First-principles data

r2SCAN meta-GGA run on MnGe (P213) finished: strain ε of the best symmetry-retaining coincidence lattice with Si(111) = 2.9 %, minimum coincidence cell area A_min on Si(111) (misfit ≤ 2%) = 167 Å², lattice mismatch strain with Si(111) for the best simple match that retains symmetry = 2.9 %, in-plane strain for the best simple epitaxial match to the silicon (111) substrate = 2.9 %
r2SCAN meta-GGA run on YZnAsO (P63mc) finished: strain ε of the best symmetry-retaining coincidence lattice with Si(111) = 2.2 %, minimum coincidence cell area A_min on Si(111) (misfit ≤ 2%) = 167 Å², lattice mismatch strain with Si(111) for the best simple match that retains symmetry = 2.2 %, in-plane strain for the best simple epitaxial match to the silicon (111) substrate = 2.2 %
r2SCAN meta-GGA run on Cs3MoO3F3 (R3) finished: strain ε of the best symmetry-retaining coincidence lattice with Si(111) = 1.1 %, minimum coincidence cell area A_min on Si(111) (misfit ≤ 2%) = 39 Å², lattice mismatch strain with Si(111) for the best simple match that retains symmetry = 1.1 %, in-plane strain for the best simple epitaxial match to the silicon (111) substrate = 1.1 %
r2SCAN meta-GGA run on CsCl-type CoSi (Pm-3m) finished: strain ε of the best symmetry-retaining coincidence lattice with Si(111) = 1.5 %, minimum coincidence cell area A_min on Si(111) (misfit ≤ 2%) = 13 Å², lattice mismatch strain with Si(111) for the best simple match that retains symmetry = 1.5 %, in-plane strain for the best simple epitaxial match to the silicon (111) substrate = 1.5 %
r2SCAN meta-GGA run on OPYZn (R-3m) finished: strain ε of the best symmetry-retaining coincidence lattice with Si(111) = 0.0 %, minimum coincidence cell area A_min on Si(111) (misfit ≤ 2%) = 13 Å², lattice mismatch strain with Si(111) for the best simple match that retains symmetry = 0.0 %, in-plane strain for the best simple epitaxial match to the silicon (111) substrate = 0.0 %